ScZrAu2 (space group #123) | r2SCAN meta-GGA | ħω_p 4.68 eV | r.m.s. Fermi speed 5.15 ×10⁵ m/s | bulk resistivity × electron mean free path 12.5 ×10⁻¹⁶ Ω m² | ħω_p,min 3.11 eV | ω_p,max 5.29 eV | resistivity–mean free path product along the best axis 9.88 ×10⁻¹⁶ Ω m²
La4NiPt2 (space group #12) | r2SCAN meta-GGA | ε_2 at 0.5 eV excluding the intraband (Drude) term 61 | ε_2 at 0.75 eV excluding the intraband (Drude) term 50 | ε_2 at 1 eV excluding the intraband (Drude) term 35 | ε_2 at 1.25 eV excluding the intraband (Drude) term 26 | ε_2 at 1.5 eV excluding the intraband (Drude) term 20 | ε_2 at 2 eV excluding the intraband (Drude) term 16
BaMg4AgIn2 (space group #166) | r2SCAN meta-GGA | ε_2 at 0.5 eV excluding the intraband (Drude) term 39 | ε_2 at 0.75 eV excluding the intraband (Drude) term 33 | ε_2 at 1 eV excluding the intraband (Drude) term 35 | ε_2 at 1.25 eV excluding the intraband (Drude) term 35 | ε_2 at 1.5 eV excluding the intraband (Drude) term 39 | ε_2 at 2 eV excluding the intraband (Drude) term 36
PdGaAl4 (space group #141) | r2SCAN meta-GGA | V_zz at the Pd nucleus -0.50 ×10²¹ V/m² | palladium electric field gradient (EFG) asymmetry parameter 0.00 | modulus of the palladium nuclear quadrupole coupling e²Qq/h 8.04 MHz | frequency of the uppermost Pd NQR line 2.41 MHz | V_zz at the Ga nucleus 0.56 ×10²¹ V/m² | gallium electric field gradient (EFG) asymmetry parameter 0.00
Ca3Y2Sb3O14 (space group #12) | r2SCAN meta-GGA | magnetization 0.041 T | electron spin polarisation at ε_F -96 %
Ca2Tc2CP2 (space group C2/m) | r2SCAN meta-GGA | calculated electronic band gap 0.0 eV
ErCu(TeO3)2Cl (space group #14) | r2SCAN meta-GGA | d_NN(Te–O) 1.87 Å | d_NN(Cu–O) 1.90 Å | d_NN(Er–O) 2.28 Å | d_NN(Cu–Cl) 2.75 Å
Ni5Pt (space group P4/mmm) | r2SCAN meta-GGA | N_3d(E_F) of Ni in states/(eV·Ni atom) 1.33 | N_5d(E_F) of Pt in states/(eV·Pt atom) 0.63